| Crystal | Symmetry | Case | Functional | Remark | Electron work function [eV] |
|---|---|---|---|---|---|
| Au2Ag | - | (0001) thin film, about 14 Å thick ({111} on the underlying cubic axes) | DFT (LDA) | doubtful | 5.2 |
| GeSSe | P3m1 | sheet, 2 layers | PBE+D3(BJ) | doubtful | 5.5 |